gas-phase dissociative electron attachment e⁻ + PdCp2 → PdCp + Cp⁻
functional: ωB97M-V//ωB97X-D3(BJ)
remark: not checked against measurements; a ground state's spin is unsure; a structure keeps a stray imaginary mode
thermochemical onset at 0 K: 0.53 eV

Rh(CH2CHCH2)* + H* -> Rh* + CH3CHCH2* on rhodium(100)
functional: harmonic transition-state theory on RPBE//rev-vdW-DF2
remark: the saddle is only one stage's, and another may be higher; DFT didn't follow the whole path
log10 k_fwd (s⁻¹ per site, unit coverages) at 200 °C: 6.8
log10 k_fwd (s⁻¹ per site, unit coverages) at 300 °C: 8.0
log10 k_fwd (s⁻¹ per site, unit coverages) at 400 °C: 8.8
base-10 logarithm of the per-site reverse rate constant in s⁻¹ at 300 °C and unit coverages: 10.3

2H-MoSe2 (P63/mmc), Bi atom occupying a Se lattice site (Bi_Se)
functional: HSE06
remark: not checked against measurements
full width at half maximum of the emission band at room temperature for electron capture at charge 0: 0.16 eV

short-circuited IrO2(100)/Hf0.5Zr0.5O2(001)/IrO2(100) capacitor with a polar Pca2_1 film and O-terminated electrodes, 8 cation planes thick, ordered alloy, rutile IrO2 strained to fit the film, abrupt single-domain model, polarization counted from cubic fluorite, with 1/2 O removed and 1/2 F added for each outermost cation at its top interface, polarized away from the top interface
functional: r2SCAN+rVV10
remark: not checked against measurements
out-of-plane polarization change ΔP_z from cubic fluorite to the film-center structure at zero field: 40.4 μC/cm²
electric displacement D at the film center: 37.1 μC/cm²
strain normal to the interface at the film's mid-thickness, taking bulk with the same in-plane lattice as zero: 0.3 %
average out-of-plane polar displacement of cations relative to anions in the bulk: 0.29 Å

a layer of atomic O on the Co/Si-terminated CoSi2(110) surface, 4.9 O atoms/nm²
functional: rev-vdW-DF2
remark: this method missed its lab check on pure metals
average binding energy per O with μ_O = E(H2O, g) − E(H2, g), negative if exothermic: -1.19 eV

Hf(NH)Br*-to-Hf(HBr)N* step over the Hf/N-terminated HfN(100) facet
functional: harmonic transition-state theory on optB88-vdW//rev-vdW-DF2
remark: the same calculation in rev-vdW-DF2 missed its lab check on barriers; the path's real top is probably higher; only an estimate, as no saddle converged
log10 of the forward rate constant in s⁻¹ at 200 °C: -21.8
log10 of the forward rate constant in s⁻¹ at 300 °C: -15.6
log10 of the forward rate constant in s⁻¹ at 400 °C: -11.3
log10 k_b(300 °C) in s⁻¹, backward reaction: 12.3

RuO2 (P42/mnm), brittle cleavage parallel to the (110) crystallographic plane, rutile phase, oxygen termination on both faces, cut through a 0.70 Å interlayer gap
functional: RPBE on rescaled r2SCAN geometries
remark: not checked against measurements; alternating moments, which are left out, would lower it
ideal work of separation W_sep to create two unrelaxed surfaces: 2.25 J/m²
critical stress σ_c for rigid cleavage, estimated at the r²SCAN peak-stress opening: 23.0 GPa

reaction Ti(C6H6)2* → Ti(cyclo[CCHCHCHCHCH])(C6H6)* + H* on Si-terminated C54-TiSi2(111) precovered with 8.8 Si per nm², 1.82 nm² surface supercell
functional: optB88-vdW//rev-vdW-DF2
remark: the same calculation in rev-vdW-DF2 missed its lab check on clean surfaces' barriers; the search may have missed a lower arrangement of the layer
activation energy from the adsorbed reactant: 1.26 eV
transition-state level on the energy profile, with the gas-phase reactant as zero: -0.81 eV
change in transition-state energy from the clean surface, with both energies relative to the gas: -0.35 eV